Simulation summary

Task: estimate the rev-vdW-DF2 result for the band of the Ru-C stretch of CH bonded to two C and Ru (the higher in wavenumber of 2 such; 2 modes per cell) at the reacting site before the step O-H* + O-Ru(EtCp)* → (O)2Ru* + EtCpH (earlier: Ru(EtCp)(dmpd) binds at O-H and loses dmpd as Hdmpd; dmpd = 2,4-dimethylpentadienyl) on amorphous SiO<sub>2</sub> with 4.1 OH/nm² (1.5 nm² cell) (remark: such values missed their lab check in r2SCAN+rVV10; one small patch, and a learned potential made the glass; less sure, as it couples to atoms that were held).
Answer: intensity-weighted band center in the harmonic approximation 483 cm⁻¹